monoclinic Cd$_2$BN$_2$Cl (space group C2/c) | r2SCAN-L | computed direct gap E$_g$,dir 1.980 eV
rhombohedral PtSn$_3$S$_8$ (space group R-3m) | r2SCAN+rVV10 | computed direct gap E$_g$,dir 1.369 eV